First-principles data

Compound  Symmetry  Functional  Remark  Hole mass (harmonic mean over directions) [m_e]
C8H18N2O4  C2/m  r2SCAN+D3(BJ)-ATM  doubtful  3.848